Calculated properties

Within r²SCAN+rVV10, Si(OEt)4 adsorbed on Si(100)-(2×1), with one OH and one H on each dimer, and every OH on the same side of the row (coverage 0.85 per nm², intact) is found to have a surface deformation energy of 0.19 eV, a deformation energy of the adsorbate of 0.06 eV, an adsorbate-surface interaction energy relative to the deformed fragments of -1.19 eV and a dispersion component of the adsorption energy from the nonlocal correlation functional of -0.46 eV.
Within r²SCAN+rVV10, TiI4 adsorbed on hydroxylated α-Al2O3(0001), with 15.3 bridging OH per nm² (coverage 0.73 per nm², intact) is found to have a surface deformation energy of 1.87 eV, a deformation energy of the adsorbate of 3.94 eV, an adsorbate-surface interaction energy relative to the deformed fragments of -7.44 eV, a dispersion component of the adsorption energy from the nonlocal correlation functional of -0.78 eV, a ΔZPVE upon adsorption of 0.01 eV and a highest harmonic vibrational frequency of the adsorbate of 268 1/cm.
Within r²SCAN+rVV10, NO on clean amorphous InGaZnO4 (coverage 0.86 per nm², intact) (remark: one small patch, and a learned potential made the glass; a bond of the surface opens) is found to have a surface deformation energy of 2.09 eV, a deformation energy of the adsorbate of 1.09 eV, an adsorbate-surface interaction energy relative to the deformed fragments of -3.66 eV, a dispersion component of the adsorption energy from the nonlocal correlation functional of -0.19 eV, a ΔZPVE upon adsorption of 0.10 eV and a highest harmonic vibrational frequency of the adsorbate of 1203 1/cm.
pyridine adsorbed on fluorinated monoclinic HfO2(001), with 7.6 bridging F per nm² (coverage 0.95 per nm², intact) was studied in r²SCAN+rVV10 (remark: one of several forms of this termination; the surface is metastable, as it has a lower form), where its surface deformation energy equals 0.30 eV, its deformation energy of the adsorbate equals 0.02 eV, its adsorbate-surface interaction energy relative to the deformed fragments equals -1.94 eV and its dispersion component of the adsorption energy from the nonlocal correlation functional equals -0.38 eV.
hexafluorobutadiene adsorbed on α-cristobalite SiO2(101) with 4.9 single silanols per nm² (coverage 0.61 per nm², intact) was studied in r²SCAN+rVV10, where its surface deformation energy equals 0.06 eV, its deformation energy of the adsorbate equals 0.01 eV, its adsorbate-surface interaction energy relative to the deformed fragments equals -0.64 eV and its dispersion component of the adsorption energy from the nonlocal correlation functional equals -0.31 eV.
Within r²SCAN+rVV10, an adsorbed Cl atom on Ge(100)-2×1 with each dimer capped by one OH and one H and all OH groups along one side of the row (coverage 0.78 per nm²) (remark: a self-trapped state could be lower; the gap nearly closes, so it's sensitive to the cell and method) is found to have a surface deformation energy of 0.32 eV, an adsorbate-surface interaction energy relative to the deformed fragments of -2.39 eV, a dispersion component of the adsorption energy from the nonlocal correlation functional of -0.16 eV, a ΔZPVE upon adsorption of 0.02 eV and a highest harmonic vibrational frequency of the adsorbate of 143 1/cm.
PhSH adsorbed on Ru(0001), with a full layer of H in fcc hollows (coverage 0.99 per nm², intact) was studied in r²SCAN+rVV10, where its surface deformation energy equals 0.01 eV, its deformation energy of the adsorbate equals 0.00 eV, its adsorbate-surface interaction energy relative to the deformed fragments equals -0.78 eV and its dispersion component of the adsorption energy from the nonlocal correlation functional equals -0.55 eV.
Within r²SCAN+rVV10, acetic acid adsorbed on hydroxylated monoclinic ZrO2(-111), with 4.5 bridging OH per nm² (coverage 0.75 per nm², intact) (remark: at best metastable, as a reacted form is lower in r2SCAN+rVV10; a bond of the surface opens) is found to have a surface deformation energy of 0.55 eV, a deformation energy of the adsorbate of 0.53 eV, an adsorbate-surface interaction energy relative to the deformed fragments of -2.62 eV and a dispersion component of the adsorption energy from the nonlocal correlation functional of -0.25 eV.
CHF3 adsorbed on β-Si3N4(0001) with 6.0 F and 6.0 NH per nm² (coverage 0.67 per nm², intact) was studied in r²SCAN+rVV10, where its surface deformation energy equals 0.01 eV, its deformation energy of the adsorbate equals 0.00 eV, its adsorbate-surface interaction energy relative to the deformed fragments equals -0.36 eV, its dispersion component of the adsorption energy from the nonlocal correlation functional equals -0.19 eV, its ΔZPVE upon adsorption equals 0.03 eV and its highest harmonic vibrational frequency of the adsorbate equals 3143 1/cm.
AsH3 adsorbed on the hydroxylated anatase TiO2 (001) surface (4.7 terminal OH nm⁻²) (coverage 0.78 per nm², intact) was studied in r²SCAN+rVV10 (remark: the real surface's reconstruction is left out), where its surface deformation energy equals 0.02 eV, its deformation energy of the adsorbate equals 0.01 eV, its adsorbate-surface interaction energy relative to the deformed fragments equals -0.37 eV, its dispersion component of the adsorption energy from the nonlocal correlation functional equals -0.12 eV, its ΔZPVE upon adsorption equals 0.04 eV and its highest harmonic vibrational frequency of the adsorbate equals 2249 1/cm.
Within r²SCAN+rVV10, adsorbed AsH3 on the Si0.5Ge0.5(100)-2×1 surface with singly Cl-terminated dimers (one Cl per dimer atom) (coverage 0.82 per nm², intact) (remark: one random arrangement of the alloy) is found to have a surface deformation energy of 0.00 eV, a deformation energy of the adsorbate of 0.00 eV, an adsorbate-surface interaction energy relative to the deformed fragments of -0.16 eV, a dispersion component of the adsorption energy from the nonlocal correlation functional of -0.10 eV, a ΔZPVE upon adsorption of 0.02 eV and a highest harmonic vibrational frequency of the adsorbate of 2210 1/cm.
Within r²SCAN+rVV10, ZnEt2 adsorbed on bare NiSi(010), in the setting Pnma, whose b is the shortest axis (coverage 0.44 per nm², intact) (remark: the thin slab distorts; the surface is metastable, as it has a lower form; at best metastable, as a reacted form is lower in r2SCAN+rVV10) is found to have a surface deformation energy of 0.27 eV, a deformation energy of the adsorbate of 1.34 eV, an adsorbate-surface interaction energy relative to the deformed fragments of -3.08 eV and a dispersion component of the adsorption energy from the nonlocal correlation functional of -0.53 eV.
CH4 adsorbed on bare θ-TaN(0001), ending in Ta (coverage 1.12 per nm², intact) was studied in r²SCAN+rVV10 (remark: the surface is metastable, as it has a lower form), where its surface deformation energy equals 0.00 eV, its deformation energy of the adsorbate equals 0.00 eV, its adsorbate-surface interaction energy relative to the deformed fragments equals -0.13 eV, its dispersion component of the adsorption energy from the nonlocal correlation functional equals -0.11 eV, its ΔZPVE upon adsorption equals 0.00 eV and its highest harmonic vibrational frequency of the adsorbate equals 3142 1/cm.
Within r²SCAN+rVV10, hexamethyldisiloxane adsorbed on bare Cu(111) (coverage 0.67 per nm², intact) is found to have a surface deformation energy of 0.00 eV, a deformation energy of the adsorbate of 0.02 eV, an adsorbate-surface interaction energy relative to the deformed fragments of -0.77 eV and a dispersion component of the adsorption energy from the nonlocal correlation functional of -0.54 eV.
Within r²SCAN+rVV10, atomic O adsorbed on bare diamond(100), with symmetric dimers (2×1) (coverage 0.99 per nm²) is found to have a surface deformation energy of 0.34 eV, an adsorbate-surface interaction energy relative to the deformed fragments of -5.54 eV, a dispersion component of the adsorption energy from the nonlocal correlation functional of -0.09 eV, a ΔZPVE upon adsorption of 0.10 eV and a highest harmonic vibrational frequency of the adsorbate of 1313 1/cm.
CF3 adsorbed on bare NiAl(110) (coverage 1.08 per nm², intact) was studied in r²SCAN+rVV10 (remark: at best metastable, as a reacted form is lower in r2SCAN+rVV10), where its surface deformation energy equals 0.12 eV, its deformation energy of the adsorbate equals 0.32 eV, its adsorbate-surface interaction energy relative to the deformed fragments equals -1.93 eV, its dispersion component of the adsorption energy from the nonlocal correlation functional equals -0.18 eV, its ΔZPVE upon adsorption equals 0.01 eV and its highest harmonic vibrational frequency of the adsorbate equals 1080 1/cm.